First-principles data

Compound & Case & Method & Remark & Mean length of the stretching bonds [Å] \\
\hline
amorphous SiO₂ with 4.1 OH/nm² & band of the O-H stretch of hydrogen-bonded OH bonded to Si (one mode per cell) at the reacting site after the step O-H* + (O)2Hf(C5H5)(NMe2)* → (O)3Hf(C5H5)* + HNMe2 (earlier: HfCp(NMe2)3 binds at O-H and loses NMe2 as HNMe2, then the grafted group loses NMe2 as HNMe2 to another O-H), 1.5 nm² surface cell & rev-vdW-DF2 & one small patch, and a learned potential made the glass; the product may have lower forms & 0.980 \\